First-principles data

- Ga4Te3Se [P3m1], neutral Ga-on-Te antisite (site 2 of 3), 32-atom cell: DFT (LDA) (remark: doubtful: the moment doesn't fit the electron count, so bands are partly filled on this k-mesh) total spin magnetic moment of the cell 0.556 μ_B, largest atomic spin magnetic moment 0.100 μ_B
- tetragonal GeIrPd [P4/nmm], (100)-oriented surface, 9.7 Å film: DFT (r2SCAN) calculated band-gap energy 0.0 eV
- triclinic Hg4Te5Zn [P1]: DFT (PBEsol) a 4.534 Å, length of lattice vector b 7.865 Å, unit-cell parameter c 10.18 Å, density 7.540 g/cm^3, average nearest-neighbour interatomic distance 2.745 Å, mean interatomic distance between mercury and its 4 nearest neighbouring atoms 2.816 Å
- orthorhombic MoTe4W [Pmma], 2D sheet, 1 layer: r2SCAN+rVV10 (remark: doubtful: it includes the strain energy of another functional's geometry) ΔHf -0.1 eV per atom
- rutile GeO2 [P42/mnm], (100) surface, 6.7 Å film: DFT (LDA) ionization potential 8.7 eV
- beta-Sn [I41/amd]: DFT (r2SCAN) near-Fermi-level density of states (DOS, window half-width ≈ 0.2 eV) 0.459 states/eV per atom, ⟨vF⟩ 13.09 10⁵ m/s
- triclinic Ge4SiSn [P1], As dopant on a Sn site, 1 in 6: DFT (PBEsol) a 6.651 Å, length of lattice vector b 7.055 Å, unit-cell parameter c 7.052 Å, mean distance between the dopant and its 4 nearest neighbours 2.551 Å, atomic volume change ΔΩ/Ω0 -0.548 %
- beta-GaS [P63/mmc]: DFT (PBE) (remark: doubtful: it includes the strain energy of another functional's geometry) ΔHf -0.6 eV per atom [experiment: formation enthalpy = -209.2 kJ/mol (298 K)]
- LaAlTe3 [I-4m2], (100) surface, 6.6 Å film: PBE+D3(BJ) calculated band-gap energy 0.0 eV
- tetragonal Al2As3Ga [I-4m2], (100)-oriented surface, 4.0 Å film: PET-OMat-S (machine-learned potential) surface energy σ 0.5 J/m^2
- rhombohedral N3TaW2 [R32], Ti dopant on a Ta site, under +2% of biaxial strain in the (0001) plane, 1 in 4: DFT (PBEsol) ΔE_sub -2.0 eV
- rhombohedral C2PTa [R3m], (11-20)-oriented surface, 9.1 Å film: r2SCAN+SOC vacuum work function 3.7 eV